compound	system	functional	result
gaseous ZrCl3(OCH2CF3)⁻	doublet, anion of: trichloro(2,2,2-trifluoroethoxo)zirconium	ωB97X-D3(BJ)	net Hirshfeld charge on the Zr atom 0.41 e; per-atom Cl Hirshfeld charge -0.34 e; Hirshfeld charge on the 2,2,2-trifluoroethoxo ligand -0.37 e; Hirshfeld spin population on the Zr atom 0.85; Hirshfeld spin population on each Cl atom 0.04; Hirshfeld spin population on the 2,2,2-trifluoroethoxo ligand 0.03
gaseous ZrCl3(NC4H8)	name: trichloro(pyrrolidino)zirconium	ωB97X-D3(BJ)	net Hirshfeld charge on the Zr atom 0.63 e; minimum Hirshfeld charge on a single Cl atom -0.22 e; maximum Cl partial atomic charge (Hirshfeld) -0.19 e; Hirshfeld charge on the pyrrolidino ligand -0.01 e
gaseous Zr(SiH3)4	name: tetrakis(silyl)zirconium	ωB97X-D3(BJ)	net Hirshfeld charge on the Zr atom 0.48 e; Hirshfeld charge on each silyl ligand -0.12 e
gaseous Zr(NH2)4⁺	doublet, cation of: tetraamidozirconium	ωB97X-D3(BJ)	net Hirshfeld charge on the Zr atom 0.90 e; Hirshfeld charge of the most electron-rich amido ligand -0.08 e; most positive Hirshfeld partial charge on a single amido (NH₂) ligand 0.32 e; Hirshfeld spin population on the Zr atom -0.01; lowest Hirshfeld spin population of any NH2 ligand 0.01; max Hirshfeld ρ_spin (one NH2 ligand) 0.89
gaseous ZrOI2⁻	doublet, anion of: diiodooxozirconium	ωB97X-D3(BJ)	net Hirshfeld charge on the Zr atom 0.26 e; net Hirshfeld charge on the O atom -0.54 e; per-atom I Hirshfeld charge -0.36 e; Hirshfeld spin population on the Zr atom 0.94; Hirshfeld spin population on the O atom 0.00; Hirshfeld spin population on each I atom 0.03
gaseous ZrF2Cl2⁻	doublet, anion of: dichlorodifluorozirconium	ωB97X-D3(BJ)	net Hirshfeld charge on the Zr atom 0.43 e; per-atom F Hirshfeld charge -0.34 e; per-atom Cl Hirshfeld charge -0.37 e; Hirshfeld spin population on the Zr atom 0.87; Hirshfeld spin population on each F atom 0.02; Hirshfeld spin population on each Cl atom 0.04
gaseous Zr(NH2)2⁻	doublet, anion of: diamidozirconium	ωB97X-D3(BJ)	net Hirshfeld charge on the Zr atom -0.34 e; sum of Hirshfeld atomic charges within each amido ligand -0.33 e; Hirshfeld spin population on the Zr atom 0.99; Hirshfeld spin population ρs of each NH₂ ligand 0.01
gaseous ZrF3(OH)⁺	doublet, cation of: trifluoro(hydroxo)zirconium	ωB97X-D3(BJ)	net Hirshfeld charge on the Zr atom 1.25 e; per-atom F Hirshfeld charge -0.20 e; Hirshfeld charge of the hydroxo ligand 0.35 e; Hirshfeld spin population on the Zr atom 0.03; Hirshfeld spin population on each F atom 0.00; Hirshfeld spin population of the OH ligand 0.96